When ThSrF6 (Fm-3m) is calculated with r2SCAN (remark: doubtful), the hole effective mass m_h* harmonically averaged over directions is 1.943 m_0.

When zinc-blende aluminum nitride (ε_biax = +2% in the (001) plane, all other strains zero) is calculated with SCAN, the calculated band gap is 3.79 eV. When unstrained AlN (zinc blende, F-43m) is measured, the band gap is 5.34 eV (indirect).